r²SCAN+rVV10 run on Ag3BiSe3 in R3c, No. 161 finished: calculated band gap = 0.64 eV